Task: estimate the r²SCAN+rVV10 result for the reaction O-H* + SiH3(NSi2H6) → O-SiH2(NSi2H6)* + H2 (first ligand exchange) on α-cristobalite SiO2(101) with a single-silanol density of 4.9 nm⁻² (1.63 nm² cell) (remark: not checked against measurements; includes a rearrangement after desorption).
Answer: energy of desorption of the volatile reaction product -0.14 eV